First-principles data

Crystal; Space group; System; Theory; Remark; Result
amorphous HfO2 with 6.7 OH/nm²; -; "tetrakis(ethylmethylamido)hafnium adsorbed on a full inhibitor layer of bis(dimethylamino)dimethylsilane (bound by SiMe2(NMe2)2 + H* → SiC4H12N* + C2H7N; 1.7 per nm²), less one molecule per cell,, at a gas pressure of 10 Pa, in a 1.19 nm² simulation cell"; transition-state theory on HSE06-D3(BJ)//r2SCAN+rVV10; "not checked against measurements; crowded by its periodic images; one patch of a glass that a learned potential made; with estimated vibrations"; log10 θ_mol,eq (fractional, non-reactive) at 250 °C -0.7
amorphous Ga-Zn oxide (Ga:Zn = 1:5); -; "O atom (bonded to 4 Zn; 3.86 Å from the defect) at interstitial H (charge -1; as a hydroxyl; nearest metals Zn at 2.4 Å, Zn at 2.4 Å, Zn at 2.4 Å, Ga at 2.9 Å and Zn at 2.9 Å)"; LAK on r2SCAN geometries; "such values missed their lab check; a learned potential made the glass; metals trap two of the electrons, and in HSE06 such forms are almost never as stable as charge +1"; C_Q (e²qQ/h) of ¹⁷O -1.54 MHz
TiN(111), with a full layer of O in the places of the next N; -; "surface Ti atom (bonded to 6 N; 3.4 Å below the surface's top heavy atom; one of 12 alike)"; r2SCAN+rVV10; an idealized termination; "Ti-N bond length (min) 2.10 Å; Ti-N bond length (max) 2.13 Å"
CoSi2(111) without adsorbates, its outer trilayer consisting of one Co plane between two Si planes; -; "C atom (in C4H10AlO; bonded to H, O and 2 C) of reacted AlMe2(OiPr) (split into C4H10AlO (on Co and Si) and CH3 (on Si)), areal coverage of 0.91 per square nanometer"; PBEsol ΔSCF on r2SCAN+rVV10 geometries; "its lab check passed, but had no case like this; other products may be lower"; E_B(C 1s) (E_F = 0, calibrated to one experimental line) 286.49 eV
amorphous InGaZnO4; -; "O atom (bonded to 3 In; 2.92 Å from the defect) at interstitial H (charge +1; as a hydroxyl; nearest metals Ga at 2.5 Å, In at 2.7 Å, In at 2.8 Å, Ga at 3.1 Å and In at 3.1 Å)"; DFT (r2SCAN); "such values missed their lab check; a learned potential made the glass"; "C_Q (e²qQ/h) of ¹⁷O 5.46 MHz; quadrupolar asymmetry 0.78"
otherwise H-terminated Si(110); -; "band of the Ge-Si stretch of SiH bonded to two Cl and Ge (mixed with the skeletal bend at SiH bonded to two Cl and Ge; one mode per cell) at the reacting site after the step SiH2Cl2(g) → SiHCl2* + H* (at two bonded surface atoms (bare Ge and bare Ge)), 1.3 nm² per periodic cell"; r2SCAN+rVV10; "not checked against measurements; this method's intensities are noisy on Si and Ge, and weak ones by twofold or more; the product may have lower forms"; infrared intensity I_⊥ (per cell, field perpendicular to the surface plane) 0.0 km/mol
native oxide of tungsten, modeled as amorphous WO3 with 4.1 OH per nm²; -; reaction HfCp2Me2 → Hf(C5H5)2Me* + Me* (HfCp2Me2 = bis(cyclopentadienyl)dimethylhafnium), in-plane cell area 1.46 nm²; r2SCAN+rVV10; one patch of a glass that a learned potential made; "Bader charge on the reacting W atom in the transition state 3.01 e; Bader charge on the reacting O atom in the transition state -1.00 e; Bader charge on the reacting Hf atom in the transition state 2.21 e; Bader charge on the reacting C atom in the transition state -0.48 e"
amorphous Al2O3 with 7.2 OH/nm²; -; "reaction O-H* + MoO2Cl2 → O-MoO2Cl* + HCl at a full inhibitor layer of bis(dimethylamino)dimethylsilane (bound by SiMe2(NMe2)2 + H* → SiC4H12N* + C2H7N; 1.8 per nm²), less one molecule per cell,, at a gas pressure of 10 Pa, in a 1.11 nm² simulation cell"; transition-state theory on ωB97M-V//r2SCAN+rVV10; "not checked against measurements; one patch of a glass that a learned potential made; the slab has a lower form; with estimated vibrations"; "log10 of the net turnover frequency in s⁻¹ at 250 °C, neglecting competing reactions 4.1; log10 of the net turnover frequency in s⁻¹ at 400 °C, neglecting competing reactions 3.7; log10 of the net turnover frequency in s⁻¹ at 550 °C, neglecting competing reactions 3.0"
dissociation of adsorbed H2O into adsorbed OH and H on Cl-precovered Rh(111) (7.0 Cl atoms per nm²); -; slab cell with a surface area of 1.01 nm²; harmonic transition-state theory on r2SCAN+rVV10//rev-vdW-DF2; "the same calculation in rev-vdW-DF2 missed its lab check on clean surfaces' barriers; the slab's lower magnetic state isn't used"; "decadic logarithm of the forward rate coefficient in s⁻¹ at 200 °C -1.8; decadic logarithm of the forward rate coefficient in s⁻¹ at 300 °C 0.9; decadic logarithm of the forward rate coefficient in s⁻¹ at 400 °C 2.8; log10 of the reverse rate constant in s⁻¹ at 300 °C, per site at unit coverages 8.8; base-10 logarithm of the reaction probability per incident gas molecule at 300 °C, if not blocked by the layer -9.7"
single-layer MoS2 with an amorphous SiO2 overlayer; -; mean line of the regular Si atoms inside the amorphous SiO2 in a stack; PBEsol on HSE06+D3(BJ) geometries; "one small model of the interface; the frozen core made Si's shifts 12% too large in test molecules"; SD of the initial-state Si 2p CLS over atomic sites 0.13 eV
MnP-type NiSi; Pnma; S on Ni's site; DFT (r2SCAN); not checked against measurements; "lowest principal elastic dipole moment (positive sign: defect expands the lattice) 10.1 eV; median of the three elastic dipole tensor eigenvalues (positive when the crystal tends to expand) 14.4 eV; largest principal value of the elastic dipole tensor (positive for lattice expansion) 14.5 eV"
aluminum substituted on the hafnium site at the 180° domain wall on (010) in ferroelectric Pca2_1 HfO2; -; with the tetragonal pattern reversed and the polar layers in register, which is locally Pbca, at +1% biaxial strain across the polar axis, charge -1, defect at (0, 0, 0) of the non-polar parent's cell, one defect per 53 Å² of wall; r2SCAN+rVV10; "not checked against measurements; uncorrected for its images' field, which can attract the wall"; "defect–wall interaction energy, with attraction counted as positive 0.001 eV; magnitude of ΔE between the domains on either side of the wall 0.000 eV"